* ordered InGa0.5Al0.5O3 [No. 8]: DFT-PBEsol m_e* 0.25 m0
* ordered AlP0.75As0.25 (010) [No. 8], 5.9-Å-thick slab: PBE0@PBE (remark: doubtful: the step to a band edge, which was taken from another method's bands, may not hold here) conduction band minimum below the vacuum level 4.7 eV
* monoclinic Cr5Te8, V_Te (q = 0) center (site 1 of 3), simulation box of 26 atoms: DFT-PBEsol average outward breathing displacement of the defect's nearest neighbours 0.081 Å, largest host-atom relaxation distance 0.101 Å
* Ga4C3 [R-3m], neutral C vacancy (6-fold site), 28-atom cell, Ga-rich: DFT-PBE formation energy E_f 1.4 eV
* Co6WTa [No. 187], Ni_Co center (site 2 of 2), 8.33% Ni-doped: DFT-PBE cell parameter a 5.132 Å, c-axis length 4.133 Å, average of the 12 shortest interatomic distances from the doping site 2.554 Å, ΔV_atom/V_atom 0.341 %
* InKTe2 (101) [No. 140], 11.3-Å-thick slab: HSE06@PBE theoretical direct band gap 2.111 eV
* L11 CuNi (10-10), 4.2-Å-thick slab: DFT (LDA) average DOS within approximately ±0.2 eV of the Fermi level 1.324 states/eV per atom
* InGaN2 [P3m1], Zn substituting for Ga (site 3 of 3), 1 in 9: DFT-PBE (remark: doubtful) total magnetic moment per cell 0.195 Bohr magnetons, maximum site-projected spin moment 0.016 Bohr magnetons
* ordered Sn0.5Ge0.5Se2 [No. 10]: PBE+D3(BJ) atomic volume 24 Å³ per atom
* ordered W0.5Mo0.5O3 [No. 11], N_O center (site 6 of 6), 8.33% N-doped: rev-vdW-DF2 theoretical HOMO-LUMO gap 0.000 eV
* ordered In0.125Ga0.5Al0.375Sb0.75As0.25 [No. 6], V_Al (q = 0) center (next to 2 As and 2 Sb), simulation box of 32 atoms: DFT-PBEsol average outward breathing displacement of the defect's nearest neighbours -0.291 Å, largest host-atom relaxation distance 0.577 Å
* ordered SnS1.5Se0.5 [No. 12], 2D sheet, 1-layer-thick film: PBEsol+D3(BJ) (remark: doubtful) conduction band minimum below the vacuum level 5.4 eV
* In2ZnTe4 [No. 121]: PBE+D3(BJ) formation energy per atom -0.3 eV/atom
* 3R-NbSe2, 2D sheet, 1-layer-thick film: rev-vdW-DF2 energy of cleavage 0.4 J m-2
* ordered Al0.5In0.25Ga0.25Te0.25Se0.75 [No. 8], 2D sheet, 4-layer: r²SCAN+D3(BJ)-ATM theoretical band gap 1.2 eV
* AgP2BiS6, Pb_P center (site 1 of 2) in a sheet, 1/6 substitution: DFT-r2SCAN (remark: doubtful) total magnetic moment per cell 0.954 Bohr magnetons
* tetragonal MoNiSr2O6, Cu_Ni center, 1/4 substitution: DFT-PBEsol cell parameter a 5.473 Å, c-axis length 7.948 Å, average of the 6 shortest interatomic distances from the doping site 2.044 Å, ΔV_atom/V_atom 0.354 %
* AuLi2Ge [No. 216], Au_Li (q = 0) center (next to 4 Ge and 4 Li), 32-atom cell, μ_i = μ_i(pure element): MACE-MPA-0 (machine-learned potential) formation energy E_f 0.9 eV
* Cd2PCl, (11-20) film, about 9 Å thick (on the ordered crystal's own axes): DFT-PBEsol cell parameter a 6.830 Å, b 7.430 Å, mean nearest-neighbor separation 2.484 Å, thickness d from the bottommost to the topmost atom 7.365 Å
* Ca2PtZn [Amm2]: DFT-PBE formation energy per atom -0.7 eV/atom
* PtVSi (110) [No. 216], 10.3-Å-thick slab: DFT-PBE (remark: doubtful) magnetic moment per atom 0.2 μB per atom
* 2H-PbI2 [No. 164], 2D sheet, 1-layer-thick film: r²SCAN+D3(BJ) theoretical band gap 3.0 eV [expt.: bulk PbI2 (P-3m1): band gap = 2.3 eV]
* ordered CuGa0.5Al0.5O2 (001) [No. 58], 7.3-Å-thick slab: DFT-PBEsol mean nearest-neighbor separation 1.842 Å, extent of the slab's atomic coordinates along the surface normal 5.988 Å, smallest interatomic separation 1.766 Å
* ordered Hf0.5Zr0.5S2 [No. 12], 2D sheet, 2-layer: HSE06@PBE theoretical band gap 2.0 eV